Ni-Au-In compound Ni₃Au₂In₂ (space group R3̄m, rhombohedral), (0001)-oriented surface, t_film = 20.0 Å; hybrid DFT (HSE06) (remark: doubtful: it includes the strain energy of another functional's geometry); specific surface energy: 1.05 J/m²
Ba-Zn-Al compound BaZn₂Al (space group R3̄m, rhombohedral), (112̄0)-oriented surface, t_film = 8.8 Å; SevenNet-l3i5 (machine-learned potential); specific surface energy: 0.51 J/m²
hafnium carbide (Hf₄C₃) (space group R3̄m, rhombohedral), (101̄1)-oriented surface, t_film = 14.1 Å; DFT (PBEsol); specific surface energy: 3.49 J/m²
In-Sn compound In₂Sn₇ (space group P3̄1m, trigonal), (101̄0)-oriented surface, t_film = 19.7 Å; BEEF-vdW (remark: doubtful: it includes the strain energy of another functional's geometry); specific surface energy: 0.41 J/m²
cesium calcium fluoride (Cs₂CaF₄) (space group I4/mmm, tetragonal), (001)-oriented surface, t_film = 7.4 Å; SevenNet-l3i5 (machine-learned potential); specific surface energy: 0.14 J/m²
hafnium tantalum carbide (HfTa₄C₅) (space group I4/m, tetragonal), (110)-oriented surface, t_film = 10.0 Å; SCAN+rVV10 (remark: doubtful: it includes the strain energy of another functional's geometry); specific surface energy: 2.88 J/m²
VHf2TaC4 (space group R-3m), (11-20) surface, 4.7 Å film; PET-OMAD-S (machine-learned potential); specific surface energy: 3.64 J/m²
Rh-In compound RhIn₄ (space group P4/mmm, tetragonal), (001)-oriented surface, t_film = 17.9 Å; DFT (PBEsol); specific surface energy: 0.63 J/m²
cesium thallium oxide (CsTlO₂) (space group R3̄m, rhombohedral), (112̄0)-oriented surface, t_film = 5.3 Å; DFT (r2SCAN); specific surface energy: 0.32 J/m²
Rh-Co-Ga compound RhCo₄Ga₅ (space group P4/mmm, tetragonal), (110)-oriented surface, t_film = 6.1 Å; HISS (remark: doubtful: it includes the strain energy of another functional's geometry); specific surface energy: 0.81 J/m²
Co-Pt compound Co₂Pt (space group I4/mmm, tetragonal), (110)-oriented surface, t_film = 3.7 Å; MACE-MPA-0 (machine-learned potential); specific surface energy: 2.19 J/m²
Sc-Ag-Al compound Sc₅Ag₄Al (space group P4/mmm, tetragonal), (110)-oriented surface, t_film = 9.6 Å; PET-MAD-S 1.6 (machine-learned potential); specific surface energy: 1.32 J/m²
Rb₂HOBr(010) slab (space group P2₁/m, monoclinic), t_film = 6.6 Å; DFT (LDA) (remark: doubtful: it includes the strain energy of another functional's geometry); specific surface energy: 0.29 J/m²
Ag₂GeS₂Te(100) slab (space group Imm2, orthorhombic), t_film = 8.3 Å; r2SCAN+SOC (remark: doubtful: it includes the strain energy of another functional's geometry); specific surface energy: 0.28 J/m²
Sr-Mg-Y compound SrMg₂Y (space group P4/mmm, tetragonal), (110)-oriented surface, t_film = 13.9 Å; r2SCAN+SOC; specific surface energy: 0.75 J/m²
tantalum tungsten silicide (TaW₃Si₈) (space group C2/m, monoclinic), (001)-oriented surface, t_film = 11.9 Å; DFT (r2SCAN); specific surface energy: 2.47 J/m²
Ag₂Te₃S(010) slab (space group Cc, monoclinic), t_film = 6.0 Å; DFT (PBEsol); specific surface energy: 0.36 J/m²
La₃PAs₂(001) slab (space group Immm, orthorhombic), t_film = 19.3 Å; SevenNet-l3i5 (machine-learned potential); specific surface energy: 1.00 J/m²
In4PAs3 (space group Pmn21), (110) surface, 8.3 Å film; DFT (r2SCAN); specific surface energy: 0.79 J/m²
Ta₄SnC₂As(112̄0) slab (space group P6̄m2, hexagonal), t_film = 8.1 Å; rev-vdW-DF2 (remark: doubtful: it includes the strain energy of another functional's geometry); specific surface energy: 2.45 J/m²
NaPoSe₂(110) slab (space group I4₁/amd, tetragonal), t_film = 8.4 Å; hybrid DFT (HSE06) (remark: doubtful: it includes the strain energy of another functional's geometry); specific surface energy: 0.28 J/m²
vanadium molybdenum germanide (V₂MoGe₆) (space group C222, orthorhombic), (001)-oriented surface, t_film = 13.2 Å; DFT (PBEsol); specific surface energy: 1.65 J/m²
tantalum ruthenium nitride (Ta₂RuN₃) (space group P6̄2m, hexagonal), (101̄0)-oriented surface, t_film = 13.3 Å; r2SCAN+SOC; specific surface energy: 3.21 J/m²
Ba₇Sb₄O(010) slab (space group C2/m, monoclinic), t_film = 8.5 Å; DFT (PBEsol); specific surface energy: 0.47 J/m²
Ru-Co-Ni-Al compound Ru₂CoNi₂Al₅ (space group P4mm, tetragonal), (110)-oriented surface, t_film = 8.3 Å; hybrid DFT (HSE06) (remark: doubtful: it includes the strain energy of another functional's geometry); specific surface energy: 2.19 J/m²
Ru-Cu compound RuCu₅ (space group C2/m, monoclinic), (100)-oriented surface, t_film = 11.5 Å; hybrid DFT (HSE06) (remark: doubtful: it includes the strain energy of another functional's geometry); specific surface energy: 1.51 J/m²
Rh-Ni compound Rh₂Ni (space group Pmmn, orthorhombic), (001)-oriented surface, t_film = 15.5 Å; r2SCAN+rVV10; specific surface energy: 2.84 J/m²
indium aluminum selenide (InAlSe₂) (space group P1̄, triclinic), (100)-oriented surface, t_film = 9.9 Å; DFT (PBEsol); specific surface energy: 0.49 J/m²
vanadium tungsten silicide (V₂WSi₆) (space group C222, orthorhombic), (001)-oriented surface, t_film = 12.7 Å; HISS (remark: doubtful: it includes the strain energy of another functional's geometry); specific surface energy: 1.74 J/m²
lanthanum oxide (La₂O) (space group P4/mmm, tetragonal), (110)-oriented surface, t_film = 7.7 Å; BLYP (remark: doubtful: it includes the strain energy of another functional's geometry); specific surface energy: 0.55 J/m²
Ca-Ni-In compound CaNiIn₂ (space group Cmcm, orthorhombic), (001)-oriented surface, t_film = 3.8 Å; DFT (PBEsol); specific surface energy: 1.21 J/m²
CaIr2Sn2 (space group P4/nmm), (110) surface, 8.7 Å film; HISS+SOC (remark: doubtful: it includes the strain energy of another functional's geometry); specific surface energy: 1.24 J/m²